Calculated properties

[PBEsol, with HSE06's band energies] zincblende AlAs (space group #216), carriers: electrons: valley factor of the electrons = 3.5